Relaxed structures from a DFT study of these cases:
- HfCl4 adsorbed on a full inhibitor layer of butylphosphonic acid (bound by BuPO3H2 → PC4H10O3* + ½ H2; 5.4 per nm²) on bare Co(0001)
- the reaction [C4H10O3P]* + HfCl4 → Cl* + [C4H10O3P]HfCl3* at a full inhibitor layer of butylphosphonic acid (bound by BuPO3H2 → PC4H10O3* + ½ H2; 5.4 per nm²) on bare Co(0001)
- HfCl4 adsorbed on a full inhibitor layer of butylphosphonic acid (bound by BuPO3H2 → PC4H10O3* + ½ H2; 5.4 per nm²), less one molecule per cell, on bare Co(0001)
- the reaction HfCl4 → HfCl3* + Cl* at a full inhibitor layer of butylphosphonic acid (bound by BuPO3H2 → PC4H10O3* + ½ H2; 5.4 per nm²), less one molecule per cell, on bare Co(0001)
- the reaction [C4H10O3P]* + HfCl4 → Cl* + [C4H10O3P]HfCl3* at a full inhibitor layer of butylphosphonic acid (bound by BuPO3H2 → PC4H10O3* + ½ H2; 5.4 per nm²), less one molecule per cell, on bare Co(0001)

They can include metastable forms and reference structures, such as a clean host or a free molecule. Learned potentials proposed many of the starting structures, and made any amorphous part.

A slab (C28Cl4Co112H70HfO21P7, net moment 201.8 μB), relaxed in r2SCAN+rVV10 with the first 56 atoms held:
243
Lattice="13.0347 0 0 -6.5174 11.2884 0 0 0 32.5" pbc="T T F"
Co 3.724 0.537 6
Co 10.242 0.537 6
Co -0.466 1.344 6
Co 6.052 1.344 6
Co 1.862 2.15 6
Co 8.38 2.15 6
Co 4.19 2.957 6
Co 10.707 2.957 6
Co 0 3.763 6
Co 6.517 3.763 6
Co 2.328 4.569 6
Co 8.845 4.569 6
Co -1.862 5.375 6
Co 4.655 5.375 6
Co 0.465 6.182 6
Co 6.983 6.182 6
Co -3.724 6.988 6
Co 2.793 6.988 6
Co -1.397 7.794 6
Co 5.121 7.794 6
Co 0.931 8.601 6
Co 7.448 8.601 6
Co -3.259 9.407 6
Co 3.259 9.407 6
Co -0.931 10.213 6
Co 5.586 10.213 6
Co -5.121 11.02 6
Co 1.397 11.02 6
Co 5.121 0.269 8.001
Co 11.638 0.269 8.001
Co 0.931 1.075 8.001
Co 7.448 1.075 8.001
Co 3.259 1.881 8.001
Co 9.776 1.881 8.001
Co -0.931 2.688 8.001
Co 5.586 2.688 8.001
Co 1.397 3.494 8.001
Co 7.914 3.494 8.001
Co 3.724 4.3 8.001
Co 10.242 4.3 8.001
Co -0.465 5.107 8.001
Co 6.052 5.107 8.001
Co 1.862 5.913 8.001
Co 8.38 5.913 8.001
Co -2.328 6.719 8.001
Co 4.19 6.719 8.001
Co 0 7.526 8.001
Co 6.517 7.526 8.001
Co -4.19 8.332 8.001
Co 2.328 8.332 8.001
Co -1.862 9.138 8.001
Co 4.655 9.138 8.001
Co 0.466 9.945 8.001
Co 6.983 9.945 8.001
Co -3.724 10.751 8.001
Co 2.793 10.751 8.001
Co 10.248 0.546 10.031
Co 6.07 1.352 10.035
Co -1.856 5.405 10.031
Co 0.476 6.189 10.033
Co 6.999 6.181 10.039
Co 2.807 6.989 10.033
Co 5.122 7.82 10.033
Co 7.478 8.633 10.041
Co 3.729 0.544 10.095
Co -0.462 1.375 10.064
Co 1.888 2.156 10.054
Co 8.384 2.182 10.083
Co 4.197 2.965 10.1
Co 10.739 2.965 10.058
Co 0.012 3.753 10.07
Co 6.557 3.775 10.101
Co 2.357 4.569 10.066
Co 8.853 4.572 10.074
Co 4.681 5.354 10.066
Co -3.71 7.002 10.055
Co -1.388 7.819 10.067
Co 0.937 8.626 10.057
Co -3.232 9.434 10.07
Co 3.277 9.417 10.065
Co -0.917 10.227 10.091
Co 5.599 10.203 10.074
Co -5.118 11.024 10.065
Co 1.399 11.022 10.08
Co 11.666 0.261 11.928
Co 0.908 1.065 11.947
Co 10.281 4.317 11.933
Co -0.478 5.106 11.917
Co 4.215 6.719 11.903
Co 6.527 7.533 11.868
Co 2.322 8.322 11.949
Co 5.164 0.327 11.992
Co 7.499 1.094 12.002
Co 9.824 1.887 11.95
Co 5.641 2.704 11.958
Co 1.393 3.541 11.994
Co 6.093 5.144 12.036
Co 1.857 5.93 11.958
Co 8.404 5.927 11.988
Co -2.293 6.727 12.016
Co 0.011 7.5 11.976
Co -4.175 8.347 11.962
Co -1.84 9.151 12.031
Co 0.479 9.924 12.034
Co -3.762 10.737 12.017
Co 2.837 10.794 11.986
Co 3.289 1.89 12.059
Co -0.942 2.719 12.126
Co 8.004 3.526 12.134
Co 3.731 4.323 12.069
Co 4.604 9.115 12.088
Co 6.956 9.911 12.056
O 8.574 0.515 13.639
O 1.668 2.192 13.588
O 1.33 7.182 13.585
O 5.032 0.59 13.934
Cl -3.695 7.095 13.928
O 5.979 5.413 14.03
O 6.931 9.59 14.049
O -3.834 10.869 13.997
O 4.565 8.72 14.148
O 0.636 9.812 14.144
O -0.667 2.884 14.228
O 3.714 4.281 14.195
O 8.231 3.445 14.255
O -1.836 9.411 14.341
H -0.829 9.467 14.426
H -6.021 11.061 14.491
H 6.797 3.127 14.607
H 2.423 4.805 14.629
P -2.443 10.884 14.574
P 0.551 2.074 14.663
H 6.305 6.663 14.716
P 1.621 10.811 14.744
O 0.059 0.612 14.845
O 5.799 3.031 14.805
P 5.1 4.431 14.811
H 3.478 9.547 14.77
H 11.063 2.434 14.926
O 1.455 5.034 14.891
P 0.97 6.506 14.92
P 5.904 8.852 14.908
O -0.542 6.443 15.133
O 6.439 7.463 15.326
O 10.184 2.231 15.396
P 9.232 3.468 15.404
O 10.131 4.712 15.378
O 2.866 10.114 15.355
H 6.553 0.861 15.876
H 2.817 7.523 15.948
C 7.51 0.413 16.153
H 8.23 1.215 16.273
C 1.171 2.502 16.287
H 1.355 3.571 16.323
Hf -2.23 6.384 16.295
C 1.789 7.326 16.269
H 5.007 10.519 16.337
C -2.474 11.223 16.325
H 4.115 1.025 16.422
H 2.139 1.996 16.374
H 1.312 8.299 16.388
C 5.027 5.007 16.505
H 4.379 5.889 16.528
C 5.702 9.69 16.483
H 6.032 5.384 16.727
H 6.674 10.13 16.713
H -1.548 10.808 16.724
H 7.368 2.997 16.84
H -4.568 11.182 16.809
H -3.801 9.608 16.874
C 8.344 3.47 16.967
C -3.653 10.665 17.112
H 8.151 4.531 17.156
H -0.741 2.552 17.286
Cl 8.691 6.925 17.307
H 0.43 9.937 17.275
H 0.087 1.015 17.439
C 0.242 2.097 17.433
H 3.564 3.7 17.435
H 4.448 8.143 17.356
Cl -1.324 8.319 17.428
C 0.939 10.886 17.447
H 5.203 3.076 17.458
H 2.435 5.7 17.543
C 4.611 3.992 17.567
H 0.73 6.044 17.644
C 1.708 6.518 17.568
C 5.277 8.796 17.649
H 1.963 10.632 17.738
H 6.11 8.134 17.903
H 9.062 1.779 18.118
H 10.141 3.142 18.13
Cl -1.442 5.075 18.097
C 9.088 2.871 18.165
H 5.726 0.532 18.337
C 6.762 0.311 18.604
C -3.431 10.816 18.613
H 1.031 3.624 18.719
H 3.279 0.582 18.85
H 7.236 1.276 18.782
C 0.82 2.55 18.77
C 1.913 7.371 18.812
H 2.924 7.783 18.817
H 1.232 8.225 18.76
H 3.834 9.96 18.751
H 1.782 2.051 18.926
C 4.871 9.625 18.87
H -2.526 10.269 18.886
H 5.471 10.539 18.896
C 4.822 4.567 18.965
H 5.869 4.874 19.062
H 4.232 5.485 19.068
H -4.781 9.242 19.204
H -5.515 10.848 19.192
H 7.394 3.233 19.443
C -4.603 10.296 19.427
C 8.482 3.369 19.474
H 8.648 4.45 19.542
H -1.05 2.808 19.808
H -0.251 9.826 19.755
C -0.108 2.275 19.942
C 0.274 10.776 19.885
H -0.338 1.211 20.033
H 5.037 2.66 19.974
H 3.401 3.317 20.026
C 4.46 3.584 20.068
H 0.61 6.249 20.122
C 1.646 6.595 20.094
H 2.29 5.714 20.173
H 4.49 7.938 20.195
C 5.043 8.88 20.186
H 1.303 10.547 20.179
H 6.096 8.64 20.354
H -4.425 10.391 20.5
H 8.919 1.587 20.63
H 6.319 0.022 20.712
C 9.044 2.671 20.703
H 10.11 2.874 20.819
H 0.332 2.603 20.886
H 1.82 7.214 20.976
H 4.695 9.476 21.032
H 4.659 4.003 21.056
H 8.543 3.005 21.613
